1. monoclinic copper cobalt iridium sulfide Cu₂CoIrS₄ [Pm]: MS2 (remark: doubtful: it includes the strain energy of another functional's geometry) excess enthalpy over a mechanical mixture of P21/m CuIrS₂ and P21/m CuCoS₂ 5.578 meV atom⁻¹